Within AM05, NaFe2BiO6 [#146] is found to have an average DOS within approximately ±0.4 eV of the Fermi level of 0.388 states/eV per atom, a DOS spin polarization near E_F of -16.84 % and a max. atomic spin moment m_s of 3.019 Bohr magnetons.
Within GGA-PBEsol, Sc6P3TeSe2 [C2/m] is found to have an average DOS within approximately ±0.4 eV of the Fermi level of 0.395 states/eV per atom.